Crystal  Case  Method  Ru IAO atomic charge [e]  IAO charge q(I) of the ligand atom [e]  IAO charge per coordinated H2O (avg.) [e]  Maximum hydrogen IAO charge [e]
[RuI(H2O)5]+ in water  octahedral, singlet  ωB97M-V/SMD//B3LYP-D4 with no outer waters  0.81  -0.63  0.17  0.435